{"compound": "calcium pyrotantalate", "space_group": "No. 12", "method": "GW (G₀W₀@HSE06)", "calculated direct band gap [eV]": 7.287}